Simulation summary

When V diffusion along the Σ7 (21-30)[0001] symmetric tilt grain boundary in hcp Ru is calculated with r2SCAN (remark: this method missed its lab check), the energy difference between substitutional V and the most stable state of V there is 0.00 eV, the energy difference between the substitutional V–vacancy pair on Ru sites and the most stable state of V there is 1.22 eV and the relative stability of the V interstitial/interstitialcy (energy above the lowest-energy V state there) is 1.25 eV.
When SiH2I2 adsorbed on Si-terminated NiSi2(111) precovered with 15.6 Si per nm² (1.15 nm² cell) is calculated with rev-vdW-DF2, the q_Bader(ads) is 0.00 e, the ΔΦ_ads is -0.30 eV and the highest harmonic wavenumber of the adsorbate is 2186 cm-1.
When an unsupported 4-cation-layer (100) slab cleaved from ferroelectric o-HfO2 (Pca21) (polar axis along c, 2 H2O adsorbed on each surface per 25 Å² cell) is calculated with r2SCAN+rVV10 (remark: not checked against measurements; sensitive to the arrangement of H), the change in ionization potential relative to the bare film (from the bulk VBM, averaged over both surfaces) is -1.70 eV.
We ran r2SCAN+rVV10 on a C atom (in C6H17HfN2O; bonded to 2 H, N and C; C-N 1.46 Å, C-C 1.53 Å) of the adsorbed product of the step O-Hf(NEtMe)3* + H2O → O-Hf(NEtMe)2(OH)* + HNEtMe (earlier: Hf(NEtMe)4 binds at O-H and loses NEtMe as HNEtMe) on amorphous InGaZnO4 with 6.9 OH groups/nm² (adsorbed at an areal density of 0.86/nm²) (remark: one small patch, and a learned potential made the glass; the surface is metastable, as it has a lower form; the product may have lower forms) and found that its shortest C-H bond distance is 1.09 Å, its length of the longest carbon–hydrogen bond is 1.10 Å and its height above the topmost non-hydrogen atom of the adsorbate-free surface is 2.3 Å.
We ran r2SCAN+rVV10//rev-vdW-DF2 on the reaction Al(CH3CH(CH2)CH3)2(hfac)* → Al(CH3CH(CH2)CH3)2* + hfac* on Al/Cu-terminated η2-CuAl(001) (axes b < c < a) (hfac: hexafluoroacetylacetonate) (remark: this method puts whole depositions too far uphill) and found that its energy of reaction with all species adsorbed separately is 0.89 eV.
When interstitial H near the interface of Al2O3 on cation-terminated In0.5Ga0.5As(001) (0.1 Å into the amorphous Al2O3 from interface 1, the upper cation-terminated (001) face of In0.5Ga0.5As against Al2O3, bonded to 1 O at charge +1, bonded to 1 O at charge -1) is calculated with r2SCAN (remark: one site in one model; shallow levels aren't counted), the stable charge state for E_F from E_V to E_C in In0.5Ga0.5As is 1 e.
We ran r2SCAN on interstitial O at the coincidence interface of Pnma NiSi(010) with Ta-terminated WC-type TaN(0001) (one solute per 1.42 nm² of interface, lattice-matched at 5:19 surface cells with a 7.4° twist, mismatch strain of 3.5% and -3% taken up by TaN) (remark: not checked against measurements; an idealized interface, with no sites tried inside the TaN) and found that its segregation energy from its most stable form, which pushes one Ni off its site into an interstice, in bulk NiSi (negative if bound) (most stable site) is -3.15 eV.
When decomposition of SiH3N(C(CH3)(NCH(CH3)2))(CH(CH3)2)* to iPr-amd* and SiH3* on the Ni/Si termination of NiSi(010) (b < a < c axis convention) (iPr-amd: N,N'-diisopropylacetamidinate) is calculated with harmonic transition-state theory on optB88-vdW//rev-vdW-DF2 (remark: the same calculation in rev-vdW-DF2 missed its lab check on barriers; a pose with a barely broken bond is lower; the surface itself rearranges; the barrier may be too low, as DFT didn't follow the whole path), the log10 of the reverse rate constant in s⁻¹ at 300 °C, per site at unit coverages is -1.2.
When attack by HF2⁻(aq) on the SiON model cluster Si(OH)3-OSi(NH2)3 with rupture of the Si–O bond (3 additional explicit water molecules, 1 M etchant, associative mechanism) is calculated with LC-ωPBE-D3(BJ)/SMD//B3LYP-D4 (remark: this method missed its lab check), the G_rel of the reactant complex (RC) at 25 °C, with the infinitely separated reactants set to zero is -10.5 kJ/mol, the ΔG of TS1 for Si-F bond formation at 25 °C with respect to the separate reactants is 33.9 kJ/mol, the Gibbs free energy of the intermediate (adduct) relative to the separated reactants at 25 °C is 18.0 kJ/mol, the G_rel(TS2) at 25 °C (Si–O bond rupture, isolated reactants = 0) is 36.9 kJ/mol and the relative Gibbs energy of the post-reaction complex (25 °C, separated reactants as zero) is 12.8 kJ/mol.
We ran r2SCAN on chromium diffusion by exchange with a vacancy in tetragonal Al3Ru2 in I4/mmm (substitutional on the Al site, paired with V_Al) (remark: this method missed its lab check; an upper bound) and found that its E_a for diffusion at constant c_v is 0.87 eV.
When an O atom (bonded to 2 Si at 1.64 to 1.76 Å and 1 Ti at 2.17 Å; 3.0 Å from the defect's centre; 2.1 Å into the amorphous SiO2 from the electrode's outer plane) at H on O's site (2.0 Å into the amorphous SiO2 from the electrode's outer plane) in a stack of amorphous SiO2 between TiN(001) electrodes with 1.7 more O per nm² is calculated with r2SCAN ΔSCF (remark: atoms' shifts narrowly missed their lab check; one small model of the interface; the oxide's binding energies are probably too high), the O 1s core-electron binding energy (CEBE) from the Fermi level, with one-line calibration to experiment is 532.73 eV.
When an unsupported 6-cation-layer (001) slab cleaved from ferroelectric o-Hf0.5Zr0.5O2 (Pca21) (polar axis ∥ c, Hf–Zr alternating planes, 1×2 cell, 2(OH⁻ on +P face + H⁺ on −P face), 2 Nd on Hf and 1 V_O per 53 Å² cell, dopants away from both surfaces in the middle layers) is calculated with one-shot HSE06 on r2SCAN+rVV10 orbitals and geometries (remark: not checked against measurements; the doped film is only metastable; sensitive to the arrangement of H; the k-mesh can miss a band edge; 4f levels left out), the ionization potential of the positively poled surface is 7.55 eV, the IP on the negative side of the polarization is 7.75 eV, the EA (positive polar face) is 2.21 eV, the electron affinity χ of the negatively poled surface is 2.42 eV and the computed band gap (counting any surface states) is 5.34 eV.
When gaseous WO2(OH) (name: hydroxodioxotungsten) is calculated with binary-encounter-Bethe (BEB) theory on G0W0 levels//ωB97X-D3(BJ) (remark: not checked against measurements), the total electron ionization (EI) cross-section maximum is 9.72 Å² and the electron energy at the peak of the ionisation cross section is 90 eV.
When the scandium–vacancy complex (Sc_Al–V_Al) in wurtzite AlN in P63mc (charge 0, spin 3/2, about Cs symmetry, nucleus: Al with 4 N at 1.86 to 1.89 Å, 3.8 Å from the atom with the most spin, mean of 2 alike) is calculated with DD-PBE0 on HSE06 geometries (remark: the isotropic part lacks core polarization), the isotropic ²⁷Al HFCC is -7.92 MHz and the axial part b of the aluminum-27 hyperfine interaction (A∥ = A_iso + 2b) is 0.43 MHz.
When a Zn atom (neighbours O at 2.04, 2.05, 2.05 and 2.27 Å; H at 1.92 Å; nearest metal In at 3.13 Å; 1.92 Å from the defect) at interstitial H (charge -1; as H on metal; nearest metals Zn at 1.9 Å, In at 1.9 Å, In at 2.1 Å, In at 3.1 Å and In at 3.2 Å) in amorphous multicomponent oxide with In, Ga and Zn cations in a mole ratio of 3:1:1 is calculated with LAK on r2SCAN geometries (remark: such values missed their lab check; a learned potential made the glass; usually not the lowest form at this charge; includes a lasting rearrangement of the glass), the QCC C_Q for Zn-67 is 20.1 MHz and the η_Q is 0.66.
When a tantalum-for-silicon substitution (Ta_Si) in orthorhombic Si2CN4 in Aea2 is calculated with HSE06 (remark: spin-orbit coupling matters here, and is left out; less sure for a partly filled d or f shell; a charge may not be stable; the host's gap may be too narrow; this method missed its lab check), the transition level ε(0/−) measured from the VBM is 4.24 eV and the transition level ε(0/−) measured down from the CBM is 1.54 eV.
We ran LAK on r2SCAN geometries on a Ga atom (bonded to 5 O; 2.80 Å from the defect) at interstitial H (charge -1; as H on metal; nearest metals Ga at 1.7 Å, Zn at 1.8 Å, Ga at 2.8 Å, Ga at 3.0 Å and Ga at 3.1 Å) in amorphous multicomponent oxide with In, Ga and Zn cations in a mole ratio of 1:4:1 (remark: such values missed their lab check; a learned potential made the glass; usually not the lowest form at this charge) and found that its ⁷¹Ga C_Q is -14.7 MHz.
When CdTe (space group F-43m) doped with 4.5×10²⁰ cm⁻³ Cl occupying 3.12% of the Te sublattice (ordered doping with neutral centers, lattice parameters constrained to undoped r2SCAN+rVV10 values, excluding spin-orbit coupling) is calculated with r2SCAN (remark: not checked against measurements), the band velocity at E_F normalised to the undoped value after correction for band folding by the dopant array is 0.93, the retained spectral weight (unfolded band, Fermi surface) is 77 %, the Cl character of the band at the Fermi surface is 3.2 % and the pre-doping band weight on the replaced atom at E_F is 1.7 %.
When the reaction SiBr3* → SiBr2* + Br* on Si-terminated HfSi(210) (axes b < c < a) is calculated with RPBE//rev-vdW-DF2 (remark: not checked against measurements), the energy of reaction with all species adsorbed separately is -0.33 eV.
We ran r2SCAN on HSE06 geometries on a cobalt-for-hafnium substitution (Co_Hf) in zircon-type HfSiO4 (charge +1, spin 3, about C1 symmetry, nucleus: Co with 5 O at 1.93 to 2.13 Å, part of the defect and with the most spin) (remark: a lower, rearranged state exists; the ground state is unsure) and found that its net spin within the atom's Voronoi cell is 3.147 electrons.
When the AlH2(acac) fragment on mixed-terminated (Al/Ru) RuAl(110) (acac: acetylacetonate) is calculated with r2SCAN+rVV10//rev-vdW-DF2 (remark: the same calculation in rev-vdW-DF2 missed its lab check on binding energies; the slab's lower magnetic state isn't used), the harmonic free energy of adsorption at 10 Pa and 200 °C is -2.87 eV, the harmonic free energy of adsorption at 10 Pa and 300 °C is -2.59 eV and the harmonic free energy of adsorption at 10 Pa and 400 °C is -2.32 eV.
We ran binary-encounter-Bethe (BEB) theory on G0W0 levels//ωB97X-D3(BJ) on gaseous TeH(SiMe3) (name: hydrido(trimethylsilyl)tellurium) (remark: not checked against measurements) and found that its electron energy at the peak of the ionisation cross section is 61 eV.
We ran r2SCAN+rVV10 on Ga+Gd co-substituted AlN in the zinc blende structure (cation site fractions: Ga 4.17%, Gd 4.17%) (σ = 0, single SQS configuration, Al44Ga2Gd2N48) and found that its effective coordination of Al atoms is 4.0, its mean Al bond length is 1.896 Å, its effective coordination of Gd atoms is 4.0, its mean Gd bond length is 2.206 Å, its effective coordination of Ga atoms is 4.0 and its mean Ga bond length is 1.952 Å.
We ran transition-state theory on rev-vdW-DF2//r2SCAN+rVV10 on the reaction SiCl3* → SiCl2* + Cl* (further dissociation; following Si2Cl6 → SiCl3* + SiCl3*; the grafted Si is bonded to one O of the surface; SiCl3 = trichlorosilyl) on bare (0001) surface of α-Al2O3 (1.37 nm² slab cell) (remark: not checked against measurements) and found that its decadic logarithm of the kinetic constant in 1/s from the starting configuration of the reaction path at 100 °C is 11.4, its decadic logarithm of the kinetic constant in 1/s from the starting configuration of the reaction path at 200 °C is 11.7, its decadic logarithm of the kinetic constant in 1/s from the starting configuration of the reaction path at 300 °C is 11.9 and its decadic logarithm of the kinetic constant in 1/s from the starting configuration of the reaction path at 400 °C is 12.0.